r2SCAN+U predicts that Fe22Ni7O40 [P-1, #2] has a heat of formation of -1.62 eV/atom.

HSE06 predicts that AlCuN2 [I-42d, #122] has a calculated minimum direct band gap of 0.72 eV.